We ran DFT (r2SCAN) on the strontium nickel silicide SrNi6Si4 (P-6m2) and found that its formation enthalpy is -0.51 eV atom⁻¹.
We ran r2SCAN+U on Ra2TaMoO6 (Fm-3m) and found that its formation enthalpy is -3.01 eV atom⁻¹.